Simulation summary

PBE run on MgMnB4 (Cmmm, #65) finished: largest local moment = 1.19 μB, saturation magnetisation μ_0M_s = 0.00 T, unsigned degree of spin polarisation at EF = 0.0 %, energy by which FM order is favored over the best competing order = -35 meV per magnetic atom
HSE06 run on Cd3SiO5 (P-43m, #215) finished: calculated bandgap = 1.66 eV
r2SCAN run on CsNb2O5F (Cc, #9) finished: density ρ = 4.69 g/cm³, formation energy with respect to competing phases = 39 meV atom⁻¹, E_coh = 6.07 eV/atom
HSE06 run on CsGaSe2 (C2/c) finished: calculated minimum direct energy gap = 3.54 eV
PBEsol run on LiThH4 (P4/mmm, #123) finished: ρ(300 K) for 8 nm × 8 nm wire = 43.7 micro-ohm cm
r2SCAN run on IrO2 (P42/mnm), element: Li finished: average binding energy Eb of Li in the voids of the host lattice = 1.82 eV/atom, mean lithium intercalation potential = 1.82 V, volume increase of the Li-filled structure relative to the unfilled host = 17.8 %, lithium atoms accommodated per host formula unit = 1
r2SCAN run on Dion–Jacobson KSr2Nb3O10 finished: ΔHf = -3.06 eV/atom
r2SCAN run on Sc2RuZn3 (R-3m, #166) finished: ΔHf = -0.46 eV/atom
r2SCAN run on Li3Ta2VO9 (P3c1) finished: calculated minimum direct energy gap = 2.79 eV
r2SCAN+rVV10 run on RbMg4Sb3 (P4/mmm, #123) finished: density ρ = 3.70 g/cm³, formation energy with respect to competing phases = 0 meV atom⁻¹, E_coh = 2.66 eV/atom
r2SCAN+rVV10 run on NaSbSe2 (Cc, #9) finished: magnetic moment = 0.00 Bohr magnetons per atom
anisotropic Eliashberg theory in PBEsol run on Hf2NbIn (P4/mmm) finished: superconducting transition temperature from anisotropic Eliashberg theory = 3.6 K
r2SCAN run on CsBiSbF7 (P1) finished: magnetic moment = 0.00 Bohr magnetons per atom
HSE06 run on Pa2SnO6 (P-31m, #162) finished: calculated bandgap = 3.19 eV
r2SCAN run on LuAlC (Cmcm, #63) finished: phonon-limited resistivity at 300 K along the most conductive direction (r2SCAN) = 12.38 micro-ohm cm, resistivity anisotropy ρ_max/ρ_min (r2SCAN) = 2.24, r2SCAN electron-phonon resistivity at 77 K in the Ziman approximation = 1.72 micro-ohm cm, r2SCAN phonon-limited TCR at 300 K = 0.462 % per K, electron transport lifetime τtr at 300 K (Drude model, r2SCAN) = 31.1 fs, r2SCAN plasma frequency = 2.90 eV
r2SCAN+rVV10 run on BaIn4 (I4/mmm, #139) finished: mean atomic volume = 29.7 A^3/atom
r2SCAN+rVV10 run on Pb2TiO4 (Fmm2, #42) finished: magnetic moment = 0.00 Bohr magnetons per atom
r2SCAN+rVV10, averaged at 300 K run on AgCrS2 (R3m, #160) finished: average hole effective mass = 2.02 mₑ
full matrix elements in PBEsol, on HSE06's bands run on MgH2 (Pa-3), carriers: holes finished: hole mobility calculated with full matrix elements = 56 cm² V⁻¹ s⁻¹
r2SCAN+rVV10 run on Cr2S3 (Immm, #71) finished: largest local moment = 2.71 μB, saturation magnetisation μ_0M_s = 0.00 T, energy by which FM order is favored over the best competing order = -44.3 meV per magnetic atom; vs measured: Cr2S3 (β, R-3): ordered moment = 1.72 μB (for Cr, 4.2 K, Cr I site)
rev-vdW-DF2 run on K2NaZn3P3 (P-62m) finished: magnetic moment = 0.00 Bohr magnetons per atom
HSE06 run on Pb(BF4)2 (P-4, #81) finished: calculated minimum direct energy gap = 7.18 eV
vdW-DF-cx run on ordered AgBr0.5Cl0.5 (R-3m, #166) finished: magnetic moment = 0.00 Bohr magnetons per atom
r2SCAN run on Na4Li3Mo3O12Cl (P-43n) finished: mean atomic volume = 17.5 A^3/atom
r2SCAN, of the electrons alone, at long wavelengths run on wurtzite LiBr (P63mc, #186) finished: index of refraction (n) = 1.628, birefringence = 0.009; vs measured: LiBr (cubic, Fm-3m): refractive index = 1.784 (at 589 nm)
r2SCAN run on Nb4SnB2S (P-6m2, #187) finished: mean atomic volume = 15.3 A^3/atom
r2SCAN+D4 run on As2Te3O11 (P-1, #2) finished: calculated bandgap = 3.81 eV
r2SCAN+rVV10 run on BaPb (Cmcm, #63) finished: magnetic moment = 0.00 Bohr magnetons per atom
the Bethe-Salpeter equation (on r2SCAN's bands) run on Cs2TlRhF6 (Fm-3m, #225) finished: BSE binding energy of the lowest singlet exciton = 3.468 eV, E(S1) − E(T1) = 583.2 meV
optB86b-vdW run on YSbO2I2 (Cm, #8) finished: density ρ = 5.84 g/cm³
r2SCAN run on Li2Pb2O5 (C2/m, #12) finished: magnetic moment = 0.00 Bohr magnetons per atom
r2SCAN run on AcAlS3 (P63/mmc, #194) finished: density ρ = 5.55 g/cm³, formation energy with respect to competing phases = 149 meV atom⁻¹, E_coh = 4.99 eV/atom